| crystal | space group | case | theory | ⟨δ⟩ relative to CaSnO3 or SnO2 [mm/s] |
|---|---|---|---|---|
| Rh2PdSn4 | R-3m | 119Sn Mössbauer spectrum | r2SCAN meta-GGA | 1.87 |
| tetragonal Ca2PdCu3Sn4 intermetallic | P-4m2, No. 115 | 119Sn Mössbauer spectroscopy | r2SCAN meta-GGA | 1.89 |
| tetragonal TaCuSn2 intermetallic | P4/nmm, No. 129 | 119Sn Mössbauer spectroscopy | r2SCAN meta-GGA | 1.67 |
| Hf2NiPdSn2 | Pm | 119Sn Mössbauer spectrum | r2SCAN meta-GGA | 1.47 |
| orthorhombic BaMnSnSe4 (barium manganese tin selenide) | Fdd2, No. 43 | 119Sn Mössbauer spectroscopy | r2SCAN+rVV10 | 1.57 |
| orthorhombic Ca4PdSn8 intermetallic | Pmm2, No. 25 | 119Sn Mössbauer spectroscopy | r2SCAN meta-GGA | 2.31 |
| La3Pd2Sn7 | Cmmm | 119Sn Mössbauer spectrum | r2SCAN meta-GGA | 2.09 |
| orthorhombic Er3Cu4Sn4 intermetallic | Immm, No. 71 | 119Sn Mössbauer spectroscopy | r2SCAN meta-GGA | 1.65 |
| tetragonal As4SSn5 | I4/mmm, No. 139 | 119Sn Mössbauer spectroscopy | r2SCAN meta-GGA | 2.77 |
| triclinic Tl4Sn5S12 (thallium tin sulfide) | P-1, No. 2 | 119Sn Mössbauer spectroscopy | r2SCAN+rVV10 | 1.23 |
| LaRh6Sn4 | P-6m2 | 119Sn Mössbauer spectrum | r2SCAN meta-GGA | 1.60 |
| rhombohedral KAgSn2I6 (potassium silver tin iodide) | R3, No. 146 | 119Sn Mössbauer spectroscopy | r2SCAN+rVV10 | 3.91 |